{"compound": "GaAlO3", "space_group": "Pna21", "method": "a switching path (energies and Berry phases in r2SCAN+rVV10)", "ideal switching field [MV/cm]": 401.1}